Computed values

With r2SCAN+rVV10, we obtain for V2I5Br in Pmmn (remark: the magnetic order is undecided) a maximum on-site magnetic moment of 1.90 μ_B, a net magnetization of 0.17 T and an energy of the lowest non-ferromagnetic order relative to the ferromagnetic state of 1 meV per magnetic atom.
Calculations on LaBiO<sub>4</sub> in C2/c with DFT-r2SCAN yield a cell volume per atom of 14.9 Å³/atom.
Calculations on MgTa<sub>2</sub>S<sub>4</sub> in Pnnm with r2SCAN with the gap of HSE06, with independent particles yield a film k at 365 nm of 1.56 and a thin-film refractive index (n) at λ = 365 nm of 2.73.
With DFT-r2SCAN, we obtain for the (11-20) surface of InGa2AlBi2Sb2 in R3m a γ<sub>surf</sub> of 0.46 J m-2.
Calculations on CsInSb<sub>4</sub> in Pnma (temperature: 300) with DFT-r2SCAN yield a phonon thermal conductivity κ<sub>ph</sub> in the direction where it is highest, from the Boltzmann equation with r2SCAN at 300 K of 2.62 W m-1 K-1, a r2SCAN-BTE orientationally averaged lattice thermal conductivity at 300 K in the isotopically pure limit of 1.25 W m-1 K-1, a four-phonon contribution to the total scattering rate of heat-carrying phonons at 300 K (BTE, r2SCAN) of 17.5 %, a cutoff MFP giving half of the total lattice thermal conductivity at 300 K by the BTE with the r2SCAN meta-GGA of 14.0 nm, a r2SCAN-BTE κ<sub>l</sub> ∥ a at 300 K of 0.58 W m-1 K-1 and a lattice contribution to the thermal conductivity along b at 300 K (Boltzmann transport, r2SCAN meta-GGA) of 2.62 W m-1 K-1.
With DFT-r2SCAN, we obtain for a (111) slab of Na<sub>2</sub>BaO in P4/nmm a γ<sub>surf</sub> of 0.28 J m-2.
With DFT-r2SCAN, we obtain for a (01-12) slab of Co<sub>2</sub>PtAl<sub>3</sub> in P-3m1 an electron work function of 4.85 eV.
With HSE06, on the structure from r2SCAN, of the electrons alone, at long wavelengths, we obtain for LiBO2 in R-3c a HSE06 birefringence of 0.116 and a refractive index n (HSE06) of 1.598.